Simulation summary

We ran r²SCAN+rVV10//rev-vdW-DF2 on the dissociation step *COH → *OH + *C on the (101̄1) facet of Ru (remark: the same calculation in rev-vdW-DF2 missed its lab check) and found that its transition-state energy relative to the adsorbed reactant is 1.03 eV.